RbTiSe$_2$ (001) in #15, 11.0 Å film; DFT-PBEsol; E$_{vac}$ − E$_{CBM}$ 3.75 eV
BaMgO$_2$ (010) in #62, 6.9 Å film; DFT-HSE06 (remark: doubtful: the cells may differ in a second way, such as a distortion that only some of them made, so their differences needn't come from the stated change); E$_{vac}$ − E$_{CBM}$ 2.19 eV
RbCdInCl$_6$ (11$\bar{2}$0) in #149, 13.3 Å film; DFT-r2SCAN; E$_{vac}$ − E$_{CBM}$ 3.90 eV
Ba$_3$SnCl$_2$ (001) in #71, 13.7 Å film; DFT-r2SCAN; E$_{vac}$ − E$_{CBM}$ 1.25 eV
silicon (110) in #206, 7.0 Å film, hydrogen-capped; DFT-r2SCAN; E$_{vac}$ − E$_{CBM}$ 3.58 eV
MgHg$_2$Te$_3$ (100) in #36, 6.9 Å film; DFT-HSE06; E$_{vac}$ − E$_{CBM}$ 3.57 eV
NaAuC$_2$ (110) in #123, 10.5 Å film; PBEsol+D3; E$_{vac}$ − E$_{CBM}$ 3.85 eV
Rb3CoH6 in Fm-3m, (110) surface, 11.9 Å film; DFT (LDA); E$_{vac}$ − E$_{CBM}$ 1.81 eV